Calculated properties

Within r²SCAN, Ba2GeN2 (Cmce, #64) is found to have a Bader partial charge averaged over Ba sites of 1.38 e, a Bader partial charge averaged over Ge sites of 0.61 e and a Bader partial charge averaged over N sites of -1.69 e.